crystal	space group	system	theory	remark	result
C20H18	C2, monoclinic	(001) in-plane biaxial strain of +1.2%	rVV10	-	direction-averaged hole mass m_h (harmonic mean) 3.296 m0; ΔE vs. the undeformed cell 0.091 meV per atom; average in-plane stress (σ_xx + σ_yy)/2 (tensile > 0) 0.141 GPa
gamma-TeO2	P212121	+2% uniaxial strain along [001], other dimensions held	DFT (PBEsol)	-	direction-averaged hole mass m_h (harmonic mean) 3.300 m0; median of the energy distribution of optical transitions 5.925 eV; ΔE vs. the undeformed cell 0.599 meV per atom; uniaxial tensile stress (negative in compression) 0.941 GPa
Pb3Cd2S4Se	R3m, rhombohedral	-	DFT (PBEsol)	-	direction-averaged hole mass m_h (harmonic mean) 0.297 m0
Cs2InH5	P4/mmm, tetragonal	under uniaxial strain of +2% in the [110] direction	mTASK	doubtful: the differences between the cells may be largely numerical noise or rounding	direction-averaged hole mass m_h (harmonic mean) 1.461 m0
wolframite-type gallium tantalate	-	(001) in-plane biaxial strain of +2%	DFT (r2SCAN)	doubtful	direction-averaged hole mass m_h (harmonic mean) 1.638 m0
Cd6ZnS3Te4	R3m, rhombohedral	-	DFT (r2SCAN)	-	direction-averaged hole mass m_h (harmonic mean) 0.275 m0
CuGa3As2Se2	P-4m2, tetragonal	-	TM	doubtful: the gap is so narrow that the bands may be inverted	direction-averaged hole mass m_h (harmonic mean) 0.110 m0
C13H10N4O5	C2	at 2 GPa	DFT-LDA	-	direction-averaged hole mass m_h (harmonic mean) 2.532 m0
MgHgCdS3	P3m1, trigonal	-	DFT-LDA	-	direction-averaged hole mass m_h (harmonic mean) 0.251 m0
Tl2SnF2Cl4	C2/m, monoclinic	(001) in-plane biaxial strain of -1%	rev-vdW-DF2	-	direction-averaged hole mass m_h (harmonic mean) 0.797 m0; ΔE vs. the undeformed cell 0.506 meV per atom; average in-plane stress (σ_xx + σ_yy)/2 (tensile > 0) -0.193 GPa
B3 beryllium sulfide	-	-	DFT (r2SCAN)	-	direction-averaged hole mass m_h (harmonic mean) 0.468 m0
nitrogen	P63/mmc, hexagonal	+2% equibiaxial strain in (0001), other strain components zero	GLLB-SC	doubtful	direction-averaged hole mass m_h (harmonic mean) 3.196 m0